{"formula": "ZrTa2Ir2Ga2", "sg": "No. 166", "xc": "r2SCAN meta-GGA", "mean interband ε2 from 800 to 2500 nm": 33}
{"formula": "K6AgBr5", "sg": "No. 12", "xc": "r2SCAN+rVV10 shifted to the HSE06 gap", "onset of direct absorption at 1 per μm [eV]": 3.38, "computed onset above band gap [eV]": 0.06, "onset of direct absorption at 10 per μm [eV]": 3.42, "direct absorption at 589 nm [per μm]": 0.00, "efficiency of an ideal solar cell 0.5 μm thick by direct absorption [%]": 1.8}
{"formula": "MgMo2O2(PO4)2", "sg": "No. 1", "xc": "r2SCAN+U", "nearest neighbours (P–O) [Å]": 1.50, "nearest neighbours (Mo–O) [Å]": 1.79, "nearest neighbours (Mg–O) [Å]": 1.96}
{"formula": "Tl3NdAc2Te6", "sg": "No. 12", "xc": "r2SCAN+rVV10", "electron density of states mass [m_e]": 1.5, "effective density of conduction states at 300 K [per cm³]": 4.5e+19, "distance to the next conduction band [eV]": 0.15, "hole mass [m_e]": 0.28, "hole density of states mass [m_e]": 0.27, "effective density of valence states at 300 K [per cm³]": 3.4e+18}
{"formula": "Sc6Pt5Ge", "sg": "No. 10", "xc": "r2SCAN meta-GGA", "mean Bader basin volume (Sc) [Å³]": 10.3, "mean Bader basin volume (Pt) [Å³]": 25.9, "mean Bader basin volume (Ge) [Å³]": 22.9}
{"formula": "La2Ni2O5", "sg": "No. 84", "xc": "r2SCAN + SOC", "valence spin splitting [meV]": 0.00, "valence spin splitting coefficient α [eV Å]": 0.00, "conduction spin splitting [meV]": 0.00, "conduction spin splitting coefficient α [eV Å]": 0.00}
{"formula": "GeIrO4", "sg": "No. 65", "xc": "r2SCAN meta-GGA", "electrons per atom (filled shells, O 2p)": 4.9, "band centre from the Fermi level (filled shells, O 2p) [eV]": -5.02}
{"formula": "RbLi2AsS4", "sg": "No. 121", "xc": "r2SCAN meta-GGA", "computed band gap [eV]": 2.25}
{"formula": "Y3AsO7", "sg": "Cmcm", "xc": "r2SCAN shifted to the HSE06 gap", "refractive index at long wavelengths": 1.94, "electronic permittivity": 3.77, "refractive index at 589 nm": 1.97, "birefringence at long wavelengths": 0.009, "birefringence at 589 nm": 0.010, "Abbe number": 46}
{"formula": "Ba3CuTa2O9", "sg": "No. 12", "xc": "r2SCAN meta-GGA", "remark": "elastically unstable", "density [g/cm³]": 7.92}
{"formula": "ScRh6Al5", "sg": "No. 65", "xc": "r2SCAN meta-GGA", "field gradient Vzz (Sc) [×10²¹ V/m²]": -0.21, "field gradient's asymmetry (Sc)": 0.28, "quadrupole coupling size (Sc) [MHz]": 1.14, "highest NQR line (Sc) [MHz]": 0.242}
{"formula": "La2Cu3Au2", "sg": "C2/m", "xc": "r2SCAN meta-GGA", "colour CIELAB (L*)": 79, "colour CIELAB (a*)": 4, "colour CIELAB (b*)": 10, "colour CIELAB (C*)": 11}
{"formula": "K2TlScCl6", "sg": "No. 146", "xc": "r2SCAN+rVV10", "volume [Å³/atom]": 30.5}
{"formula": "NH4H2PO2", "sg": "No. 67", "xc": "r2SCAN+rVV10", "electrons per atom (filled shells, O 2p)": 5.0, "band centre from the valence band top (filled shells, O 2p) [eV]": -2.05}
{"formula": "Ag2Cr2PS6", "sg": "No. 12", "xc": "r2SCAN meta-GGA", "electron density of states mass [m_e]": 11, "effective density of conduction states at 300 K [per cm³]": 8.7e+20, "distance to the next conduction band of its spin [eV]": 0.11, "hole mass [m_e]": 1.5, "hole density of states mass [m_e]": 5.9, "effective density of valence states at 300 K [per cm³]": 3.6e+20}
{"formula": "HfNiRhZn", "sg": "No. 216", "xc": "r2SCAN meta-GGA", "computed band gap [eV]": 0.00}